Computed values

compound  space group  case  method  density of states N(E) averaged over approximately EF ± 0.4 eV [states/eV per atom]
InB₃P₄  P4̄m2, no. 115  substitutional Se on the P site (next to 4 B), 12.5% Se  DFT-LDA  0.203